formula  symmetry  system  theory  result  measured
NaSnBr3 (sodium tin bromide)  -  S_Br center (next to 3 Na and 3 Sn) in a sheet, sublattice concentration 1/12  r2SCAN meta-GGA  lattice constant a 4.222 Å; cell length b 7.403 Å; height difference Δz between the highest and lowest atoms 7.006 Å; average distance from the dopant site to its 6 nearest neighbors 2.964 Å; relative variation of the area per atom -1.686 %  -
trigonal intermetallic PdAu3Ag5Sn3  P3m1  -  r2SCAN meta-GGA  lattice constant a 3.106 Å; cell parameter along the c axis 27.60 Å  -
orthorhombic Ca3SiO  Imma  Hf_Ca center (10-fold site), sublattice concentration 1/18  r2SCAN meta-GGA  lattice constant a 6.612 Å; cell length b 9.375 Å; cell parameter along the c axis 6.610 Å; average distance from the dopant site to its 2 nearest neighbors 2.135 Å; ΔV_atom/V_atom -1.256 %  -
hcp Co  -  Ga_Co center, sublattice concentration 1/36  r2SCAN meta-GGA  lattice constant a 2.477 Å; cell parameter along the c axis 4.029 Å; average distance from the dopant site to its 12 nearest neighbors 2.511 Å; ΔV_atom/V_atom 1.167 %  -
tetragonal intermetallic Ag5Cu3  P4mm  Fe_Cu center (site 1 of 3), sublattice concentration 1/12  r2SCAN meta-GGA  lattice constant a 2.870 Å; cell parameter along the c axis 14.73 Å; average distance from the dopant site to its 13 nearest neighbors 2.727 Å; ΔV_atom/V_atom 0.380 %  -
ZnV2O6  Amm2  -  DFT (PBEsol)  lattice constant a 5.136 Å; cell length b 5.359 Å; cell parameter along the c axis 9.691 Å; mass per unit volume 3.278 g/cm^3; mean nearest-neighbour (NN) spacing 1.746 Å; minimum atomic pair distance r_min 1.574 Å  ZnV2O6 (C2): density 4350 kg/m³
cubic intermetallic NbWMn4  F-43m  -  DFT (PBEsol)  lattice constant a 6.670 Å  -
monoclinic BaAu3Si (barium gold silicide)  P21/m  Pb_Si center, sublattice concentration 1/6  DFT (PBEsol)  lattice constant a 4.627 Å; cell length b 9.163 Å; cell parameter along the c axis 5.330 Å; average distance from the dopant site to its 6 nearest neighbors 2.786 Å; ΔV_atom/V_atom 2.926 %  -
monoclinic Cd3ZnSe2Te2  Pm  I_Se center (next to 3 Cd and 1 Zn), sublattice concentration 1/8  r2SCAN meta-GGA  lattice constant a 7.328 Å; cell length b 4.447 Å; cell parameter along the c axis 7.681 Å; average distance from the dopant site to its 4 nearest neighbors 3.031 Å; ΔV_atom/V_atom 3.325 %  -
LaYAgZn  P4mm  Zr substituting for Y, 1 in 8  r2SCAN meta-GGA  lattice constant a 3.640 Å; cell parameter along the c axis 7.468 Å; average distance from the dopant site to its 8 nearest neighbors 2.944 Å; ΔV_atom/V_atom -1.194 %  -
Y5Ir4Pd  P4/mmm  -  r2SCAN meta-GGA  lattice constant a 3.387 Å; cell parameter along the c axis 17.64 Å  -
tetragonal La5SiTe4  I4/m  Ba_La center (next to 2 Si and 4 Te), sublattice concentration 1/20  r2SCAN meta-GGA  lattice constant a 10.25 Å; cell parameter along the c axis 6.477 Å; average distance from the dopant site to its 6 nearest neighbors 3.364 Å; ΔV_atom/V_atom 1.140 %  -
tetragonal Y5Bi4Te (yttrium bismuth telluride)  I4/m  -  r2SCAN meta-GGA  lattice constant a 9.952 Å; cell parameter along the c axis 6.291 Å  -
tetragonal Cs3PtH5 (cesium platinum hydride)  P4/mbm  -  r2SCAN meta-GGA  lattice constant a 8.145 Å; cell parameter along the c axis 6.251 Å  -
Y2PtSi3  Fmmm  La substituting for Y (next to 4 Pt and 8 Si), 1 in 8  r2SCAN meta-GGA  lattice constant a 8.114 Å; cell length b 8.334 Å; cell parameter along the c axis 14.08 Å; average distance from the dopant site to its 12 nearest neighbors 3.172 Å; ΔV_atom/V_atom 1.698 %  -
rhombohedral LaIr4Se8 (lanthanum iridium selenide)  R-3m  I_Se center (site 1 of 2), sublattice concentration 1/16  r2SCAN meta-GGA  lattice constant a 7.613 Å; cell parameter along the c axis 18.60 Å; average distance from the dopant site to its 3 nearest neighbors 2.738 Å; ΔV_atom/V_atom 0.875 %  -
monoclinic intermetallic SrCa2Pt9  C2/m  Mg_Ca center, sublattice concentration 1/6  r2SCAN meta-GGA  lattice constant a 9.367 Å; cell length b 5.407 Å; cell parameter along the c axis 9.304 Å; average distance from the dopant site to its 16 nearest neighbors 3.198 Å; ΔV_atom/V_atom -0.664 %  -
tetragonal Fr5HF4  I4/m  -  HSE06 hybrid DFT  lattice constant a 9.906 Å; cell parameter along the c axis 6.268 Å  -
Hf3ZrS7Te  Pm  -  r²SCAN+D3(BJ)  lattice constant a 6.368 Å; cell length b 3.677 Å; cell parameter along the c axis 12.17 Å  -
tetragonal Ca2BiF (calcium bismuth fluoride)  P4/nmm  -  HSE06 hybrid DFT  lattice constant a 4.698 Å; cell parameter along the c axis 8.861 Å; mass per unit volume 5.233 g/cm^3; mean nearest-neighbour (NN) spacing 2.611 Å; minimum atomic pair distance r_min 2.370 Å  -
monoclinic Pb2CdTeSe2  C2  -  HSE06 hybrid DFT  lattice constant a 4.289 Å; cell length b 6.289 Å; cell parameter along the c axis 12.94 Å; mass per unit volume 7.731 g/cm^3; mean nearest-neighbour (NN) spacing 2.934 Å; average bond length from Te to its 6 closest atoms 3.146 Å  -
trigonal Cd7HgS6Se2  P3m1  Sb_Se center (next to 1 Cd and 3 Hg), sublattice concentration 1/6  r2SCAN meta-GGA  lattice constant a 4.208 Å; cell parameter along the c axis 27.64 Å; average distance from the dopant site to its 4 nearest neighbors 2.714 Å; ΔV_atom/V_atom 0.688 %  -
Ca4Al6O13  I-43m  Ga substituting for Al, 1 in 12  HSE06 hybrid DFT  lattice constant a 8.813 Å; average distance from the dopant site to its 4 nearest neighbors 1.835 Å; ΔV_atom/V_atom 0.514 %  -
tetragonal intermetallic Mg4ScZn5  P4/mmm  -  r2SCAN meta-GGA  lattice constant a 3.264 Å; cell parameter along the c axis 16.44 Å; mass per unit volume 4.448 g/cm^3; mean nearest-neighbour (NN) spacing 2.826 Å; minimum atomic pair distance r_min 2.814 Å  -